Crystal & Space group & Theory & Result \\
\hline
tetragonal V2Pd & P4/nmm, tetragonal & DFT-PBEsol & D(E) averaged from about 0.2 eV below to about 0.2 eV above EF 0.889 states/eV per atom; G_VRH 56.27 GPa; Young's modulus (Voigt–Reuss–Hill average) 154.4 GPa; stiffness matrix element C11 279.5 GPa; stiffness matrix element C12 158.8 GPa; stiffness matrix element C13 169.2 GPa \\
orthorhombic Ta2MoW3 & Cmmm, orthorhombic & MACE-MPA-0 (machine-learned potential) & G_VRH 113.3 GPa; Young's modulus (Voigt–Reuss–Hill average) 304.1 GPa; Voigt-Reuss-Hill Poisson ratio ν_VRH 0.342; speed of sound (longitudinal, polycrystalline) 5.304 km s⁻¹; transverse elastic wave velocity in the polycrystal 2.600 km s⁻¹; Debye temperature (elastic) 340.3 K \\